Computed values

When orthorhombic Na<sub>2</sub>GeBrCl<sub>3</sub> [Amm2] is calculated with HSE06 (remark: doubtful: the cell and its end members may not have kept one structure), the energy of mixing from Na2GeBr4 and Na2GeCl4 in the Cmmm structure is -4.919 meV/atom.